First-principles data

| compound | space group | system | method | remark | CQ(⁷³Ge) [MHz] | η_EFG | net spin within the atom's Voronoi cell [electrons] | net s-electron spin within the atom's projector augmented-wave sphere [electrons] | integrated p spin density inside the atomic PAW sphere [electrons] | d-projected spin magnetization within the atom's PAW sphere [electrons] |
|---|---|---|---|---|---|---|---|---|---|---|
| alpha-quartz GeO2 | P3_121, no. 152 | Al_Ge defect, charge 0, spin 1/2, about C1 symmetry, nucleus: Ge with 4 O at 1.72 to 1.75 Å, 3.97 Å from the atom with the most spin | DFT-HSE06 | HSE06, which gave the structure, may spread the hole too far | 16.8 | 0.53 | -0.001 | -0.001 | -0.002 | 0.002 |